Simulation summary

rhombohedral Y2Sc2GaN5 [R3m, #160]; LDA; hole mass (harmonic mean over directions) 0.592 m_e
tetragonal ZrSnSe4 [I-4, #82], ε_biax = +1.5% in the (110) plane; SevenNet-0 (machine-learned potential); volume 34 Å³/atom